{"compound": "Mo(C6H6)2 adsorbed on Mo/Si-terminated tetragonal MoSi2(110)", "method": "detailed balance with unit sticking on r2SCAN+rVV10//rev-vdW-DF2", "remark": "the same calculation in rev-vdW-DF2 missed its lab check on binding energies", "log10 of the desorption rate constant in s⁻¹ at 200 °C": 6.6, "log10 of the desorption rate constant in s⁻¹ at 300 °C": 8.2, "log10 of the desorption rate constant in s⁻¹ at 400 °C": 9.3}
{"compound": "Al(CH3O)(CH3)2 adsorbed on Al-terminated D023-ZrAl3(110)", "method": "detailed balance with unit sticking on optB88-vdW//rev-vdW-DF2", "remark": "the same calculation in rev-vdW-DF2 missed its lab check on binding energies; some starts fell apart, so it may be short-lived", "log10 of the desorption rate constant in s⁻¹ at 200 °C": -1.1, "log10 of the desorption rate constant in s⁻¹ at 300 °C": 2.3, "log10 of the desorption rate constant in s⁻¹ at 400 °C": 4.7}
{"compound": "Al(N(CH3)2)2(Me-amd)/NiAl(110) (Al/Ni-terminated)", "system": "Me-amd: N,N'-dimethylacetamidinate", "method": "detailed balance with unit sticking on r2SCAN+rVV10//rev-vdW-DF2", "remark": "the same calculation in rev-vdW-DF2 missed its lab check on binding energies", "log10 of the desorption rate constant in s⁻¹ at 200 °C": -2.7, "log10 of the desorption rate constant in s⁻¹ at 300 °C": 1.8}
{"compound": "MeCpH adsorbed on Hf/N-terminated HfN(100)", "system": "MeCpH: 1-methylcyclopentadiene", "method": "detailed balance with unit sticking on optB88-vdW//rev-vdW-DF2", "remark": "the same calculation in rev-vdW-DF2 missed its lab check on binding energies", "log10 of the desorption rate constant in s⁻¹ at 200 °C": -1.6, "log10 of the desorption rate constant in s⁻¹ at 300 °C": 1.9, "log10 of the desorption rate constant in s⁻¹ at 400 °C": 4.2}
{"compound": "Al(C2H5)2(hfac) adsorbed on Al/Cu-terminated η2-CuAl(001) (axes b < c < a)", "system": "hfac: hexafluoroacetylacetonate", "method": "detailed balance with unit sticking on optB88-vdW//rev-vdW-DF2", "remark": "the same calculation in rev-vdW-DF2 missed its lab check on binding energies", "log10 of the desorption rate constant in s⁻¹ at 200 °C": -13.1, "log10 of the desorption rate constant in s⁻¹ at 300 °C": -7.3, "log10 of the desorption rate constant in s⁻¹ at 400 °C": -3.3}
{"compound": "Al(C2H5)2(acac)* on Al-terminated Ni2Al3(10-11)", "system": "acac: acetylacetonate", "method": "detailed balance with unit sticking on optB88-vdW//rev-vdW-DF2", "remark": "the same calculation in rev-vdW-DF2 missed its lab check on binding energies", "log10 of the desorption rate constant in s⁻¹ at 200 °C": -10.6, "log10 of the desorption rate constant in s⁻¹ at 300 °C": -5.3, "log10 of the desorption rate constant in s⁻¹ at 400 °C": -1.5}
{"compound": "SiF3CH3(ads) on HfSi(210) (Si-term., b < c < a)", "method": "detailed balance with unit sticking on r2SCAN+rVV10//rev-vdW-DF2", "remark": "the same calculation in rev-vdW-DF2 missed its lab check on binding energies", "log10 of the desorption rate constant in s⁻¹ at 200 °C": 9.3, "log10 of the desorption rate constant in s⁻¹ at 300 °C": 10.4, "log10 of the desorption rate constant in s⁻¹ at 400 °C": 11.1}
{"compound": "cyclic surface species cyclo[CH2CH2CH2CH2CH2] on the mixed cobalt/silicon-terminated CoSi2(110) face", "method": "detailed balance with unit sticking on optB88-vdW//rev-vdW-DF2", "remark": "the same calculation in rev-vdW-DF2 missed its lab check on binding energies", "log10 of the desorption rate constant in s⁻¹ at 200 °C": 9.8, "log10 of the desorption rate constant in s⁻¹ at 300 °C": 10.8, "log10 of the desorption rate constant in s⁻¹ at 400 °C": 11.5}
{"compound": "H2 adsorbed on Rh(100)", "method": "detailed balance with unit sticking on rev-vdW-DF2", "remark": "this method missed its lab check on binding energies; some starts fell apart, so it may be short-lived", "log10 of the desorption rate constant in s⁻¹ at 200 °C": 11.3, "log10 of the desorption rate constant in s⁻¹ at 300 °C": 11.2, "log10 of the desorption rate constant in s⁻¹ at 400 °C": 11.2}